Formula & Case & Theory & Remark & C_Q(²H) [MHz] & EFG asymmetry parameter η \\
\hline
InGaZnO$_{4}$ (amorphous) & H atom (neighbours In at 1.81 Å (which has 3 O), In at 2.21 Å (5 O); nearest O at 2.70 and 2.77 Å) at an O vacancy holding one H (charge +1; as H on metal; the missing O was bonded to 3 In and 1 Zn; nearest metals In at 2.1 Å, In at 2.3 Å, In at 2.4 Å, Zn at 2.4 Å and Zn at 3.0 Å) & HSE06 on r2SCAN geometries & such values missed their lab check, which had only other elements; a learned potential made the glass & 0.050 & 0.16 \\
In$_{2}$O$_{3}$ (amorphous) & H atom (neighbours In at 1.82 Å (which has 4 O), In at 2.03 Å (5 O); nearest O at 2.37 and 2.47 Å) at interstitial H (charge -1; as H on metal; nearest metals In at 1.8 Å, In at 2.0 Å, In at 2.5 Å, In at 3.3 Å and In at 3.7 Å) & HSE06 on r2SCAN geometries & such values missed their lab check, which had only other elements; a learned potential made the glass; usually not the lowest form at this charge & 0.050 & 0.48 \\
amorphous mixed oxide of indium, gallium and zinc in the atomic proportions 3:1:2 & H atom (of a hydroxyl; nearest O at 0.977 and 2.04 Å; its O has In at 2.14 Å (which has 6 O), In at 2.31 Å (6 O), In at 2.46 Å (6 O)) at interstitial H (charge +1; as a hydroxyl; nearest metals In at 2.6 Å, In at 2.7 Å, In at 2.8 Å, Ga at 2.8 Å and In at 2.9 Å) & LAK on r2SCAN geometries & such values missed their lab check, which had only other elements; a learned potential made the glass & 0.260 & 0.02 \\
amorphous Ga-Zn oxide (Ga:Zn = 5:1) & H atom (of a hydroxyl; nearest O at 1.004 and 1.61 Å; its O has Ga at 1.89 Å (which has 5 O), Ga at 1.90 Å (5 O)) at interstitial H (charge +1; as a hydroxyl; nearest metals Zn at 2.4 Å, Ga at 2.6 Å, Ga at 2.6 Å, Zn at 2.8 Å and Zn at 2.8 Å) & r2SCAN & such values missed their lab check, which had only other elements; a learned potential made the glass & 0.179 & 0.11 \\